Simulation summary

crystal & space group & system & theory & result \\
\hline
CsScBr3 & P63/mmc & - & PBE & electronic DOS in a window of about ±0.2 eV centered on the Fermi energy 0.439 states/eV per atom \\
CdSnO2 & P4mm & at 0.5 GPa & LDA & atomic volume 15.8 Å³ per atom \\